Calculated properties

We ran rev-vdW-DF2 on the band of the C-C stretch of CH2 bonded to two C (mixed with the bend of CH bonded to two C and Ir; 2 modes per cell) at the reacting site after the step O-H* + Ir(MeCp)(chd) → O-Ir(chd)* + MeCpH (chd = 1,3-cyclohexadiene) on α-cristobalite SiO2(101) surface with 4.9 single silanol groups per nm² (slab model with a cell area of 1.6 nm²) (remark: such values missed their lab check in r2SCAN+rVV10; the product may have lower forms) and found that its mean harmonic wavenumber weighted by IR intensity is 853 cm^-1.

When the band of the antisymmetric Hf-O stretch of O bonded to three Hf (mixed with the bend of OH bonded to three Hf; antisymmetric Hf-O stretch of OH bonded to two Hf; the 2nd highest in wavenumber of 3 such; one mode per cell) at the reacting site after the step O-H* + HfCl4 → O-HfCl3* + HCl on hydroxylated monoclinic HfO2(001), with 7.6 bridging OH per nm² (1.1 nm² cell) is calculated with r2SCAN+rVV10 (remark: such values missed their lab check in r2SCAN+rVV10; the product may have lower forms; less sure, as it couples to atoms that were held), the harmonic normal-mode frequency is 594 cm^-1.

We ran rev-vdW-DF2 on the band of the C-O stretch of CO bonded to Ni (one mode per cell) at the reacting site after the step Ni(CO)4 → Ni(CO)3* + CO* on bare ruthenium (0001) substrate (slab model with a cell area of 1.0 nm²) (remark: such values missed their lab check in r2SCAN+rVV10; the product may have lower forms) and found that its harmonic normal-mode frequency is 2052 cm^-1.

We ran r2SCAN+rVV10 on the band of the N-C stretch of CH2 bonded to C and N (mixed with the N-C stretch of CH3 bonded to N; the higher in wavenumber of 2 such; 2 modes per cell) at the reacting site after the step O-H* + Hf(NEtMe)4 → O-Hf(NEtMe)3* + HNEtMe on Si(100)-(2×1), with one OH and one H on each dimer, and every OH on the same side of the row (1.2 nm² cell) (remark: the product may have lower forms) and found that its mean harmonic wavenumber weighted by IR intensity is 1168 cm^-1.